DFT results

Crystal & Space group & System & Functional & Remark & Result \\
\hline
silicon carbide & No. 187 & neutral O$_{i}$ defect, 36 atoms/cell & LDA & doubtful: the moment doesn't fit the electron count, so bands are partly filled on this k-mesh & net magnetic moment of the simulation cell (spin only) 0.698 μB; largest single-site spin moment (m$_{max}$) 0.211 μB \\
C & Fd-3m & neutral C interstitial, 32-atom cell & GGA-PBE & - & net magnetic moment of the simulation cell (spin only) 2 μB; largest single-site spin moment (m$_{max}$) 0.256 μB \\
InGaAlP$_{3}$ & No. 8 & neutral In$_{P}$ defect (next to 2 Al, 1 Ga and 1 In), (100) biaxial strain ε = +1.6% (indexed on the ordered crystal's axes), 36 atoms per cell & r²SCAN & doubtful & net magnetic moment of the simulation cell (spin only) 2 μB \\
CdCl2-type cadmium(II) bromide & No. 166 & neutral V$_{Cd}$ defect, 36 atoms/cell & r2SCAN+D3(BJ) & - & net magnetic moment of the simulation cell (spin only) 2 μB; largest single-site spin moment (m$_{max}$) 0.194 μB \\
MgCo$_{4}$O$_{8}$ & No. 160 & neutral V$_{Co}$ defect (4-fold site), 26 atoms/cell & LAK & - & net magnetic moment of the simulation cell (spin only) 11 μB; largest single-site spin moment (m$_{max}$) 2.997 μB \\
Hf2GeSiO8 & I-4 & V substituting for Hf (site 2 of 2), 1 in 4 & GGA-PBEsol & - & net magnetic moment of the simulation cell (spin only) 1 μB; largest single-site spin moment (m$_{max}$) 1.012 μB \\
Ga$_{2}$CS & No. 160 & neutral V$_{Ga}$ defect (4-fold site), 28 atoms/cell & PBE+D3(BJ) & doubtful: the moment doesn't fit the electron count, so bands are partly filled on this k-mesh & net magnetic moment of the simulation cell (spin only) 0.779 μB; largest single-site spin moment (m$_{max}$) 0.706 μB \\
ordered Ge$_{0.5}$Si$_{2.5}$N$_{4}$ & No. 82 & neutral V$_{Si}$ defect (site 2 of 2), 28 atoms/cell & r2SCAN+rVV10 & - & net magnetic moment of the simulation cell (spin only) 4 μB; largest single-site spin moment (m$_{max}$) 0.494 μB \\
Al4Se3S & P3m1 & Cl substituting for S, 1 in 4 & LDA & doubtful & net magnetic moment of the simulation cell (spin only) 0.001 μB; largest single-site spin moment (m$_{max}$) 0.000 μB \\
alpha-silver gallium oxide & - & neutral V$_{Ga}$ defect, 28 atoms/cell & vdW-DF2 & doubtful & net magnetic moment of the simulation cell (spin only) 0.349 μB; largest single-site spin moment (m$_{max}$) 0.047 μB \\
Ga2TeSe & P3m1 & Zn substituting for Ga (site 7 of 8), 3.12% Zn & PBE+D3(BJ) & doubtful: the moment doesn't fit the electron count, so bands are partly filled on this k-mesh & net magnetic moment of the simulation cell (spin only) 0.618 μB; largest single-site spin moment (m$_{max}$) 0.033 μB \\
MgFe$_{2}$SnO$_{6}$ & No. 146 & Na$_{Mg}$ defect, substitution level 1/4 & GGA-PBEsol & - & net magnetic moment of the simulation cell (spin only) 3.001 μB; largest single-site spin moment (m$_{max}$) 3.661 μB \\
In$_{3}$Ga$_{3}$PAs$_{5}$ & No. 156 & C$_{As}$ defect (site 2 of 5), C doping level: 6.67% & PBE+D3(BJ) & doubtful & net magnetic moment of the simulation cell (spin only) 0.001 μB; largest single-site spin moment (m$_{max}$) 0.000 μB \\
W3MoO12 & Pmm2 & neutral O vacancy (site 1 of 5), 32-atom cell & GGA-PBE & doubtful & net magnetic moment of the simulation cell (spin only) 0.215 μB; largest single-site spin moment (m$_{max}$) 0.075 μB \\
Tl$_{3}$ClBr$_{2}$ & No. 187 & Pb$_{Tl}$ defect (next to 6 Br), (0001) biaxial strain ε$_{∥}$ = -2.4% (ordered-cell indexing), 1 of 12 sublattice sites & AM05 & doubtful & net magnetic moment of the simulation cell (spin only) 0.332 μB; largest single-site spin moment (m$_{max}$) 0.135 μB \\
WMoSe$_{2}$S$_{2}$ & No. 156 & Bi$_{Se}$ defect (next to 3 W), substitution level 1/8 & PBE+D3(BJ) & doubtful: the moment doesn't fit the electron count, so bands are partly filled on this k-mesh & net magnetic moment of the simulation cell (spin only) 0.626 μB; largest single-site spin moment (m$_{max}$) 0.087 μB \\
inverse spinel cadmium orthostannate & No. 74 & P$_{O}$ defect (next to 3 Cd and 1 Sn), substitution level 1/16 & r²SCAN & doubtful & net magnetic moment of the simulation cell (spin only) 0.223 μB; largest single-site spin moment (m$_{max}$) 0.071 μB \\
Rb$_{2}$ZnNiCl$_{6}$ & No. 147 & Cs$_{Rb}$ defect, substitution level 1/6 & r²SCAN & - & net magnetic moment of the simulation cell (spin only) 5.999 μB; largest single-site spin moment (m$_{max}$) 1.578 μB \\
K$_{2}$AgAs & No. 63 & Sn$_{As}$ defect, Sn doping level: 12.5% & GGA-PBE & - & net magnetic moment of the simulation cell (spin only) 1 μB; largest single-site spin moment (m$_{max}$) 0.148 μB \\
ordered WSe$_{1.5}$Te$_{0.5}$ & No. 156 & P$_{Te}$ defect, substitution level 1/4 & GGA-PBE & doubtful: the moment doesn't fit the electron count, so bands are partly filled on this k-mesh & net magnetic moment of the simulation cell (spin only) 0.685 μB; largest single-site spin moment (m$_{max}$) 0.159 μB \\
GaAlAs2 & P3m1 & neutral Al vacancy (site 1 of 4), 48-atom cell & GGA-PBEsol & doubtful & net magnetic moment of the simulation cell (spin only) 0.913 μB \\
ZrSSe & - & neutral S vacancy (site 2 of 3) in a sheet, 24-atom cell & r2SCAN+D3(BJ) & doubtful: the moment doesn't fit the electron count, so bands are partly filled on this k-mesh & net magnetic moment of the simulation cell (spin only) 1.5 μB; largest single-site spin moment (m$_{max}$) 0.161 μB \\
scheelite hafnium germanate & - & Sc$_{Hf}$ defect, substitution level 1/4 & r²SCAN & - & net magnetic moment of the simulation cell (spin only) 1 μB; largest single-site spin moment (m$_{max}$) 0.078 μB \\
wurtzite gallium(III) nitride & No. 186 & neutral V$_{Ga}$ defect, 36 atoms/cell & GGA-PBEsol & doubtful: the moment doesn't fit the electron count, so bands are partly filled on this k-mesh & net magnetic moment of the simulation cell (spin only) 1.403 μB; largest single-site spin moment (m$_{max}$) 0.459 μB \\